crystal, system, theory, remark, mean H-O ICOHP for added hydrogen bonded to 1 O [eV], "⟨ICOBI⟩(H–O), added H, CN_O = 1"
"tetragonal SrTiO3(001) (TiO2 termination), clean at the outset, carrying 9.9 adsorbed HCl per nm²", 1.21 nm^2 surface supercell, r2SCAN+rVV10, "a rebuilt layer, which a real surface needn't reach; from a provisional projection", -9.36, 0.77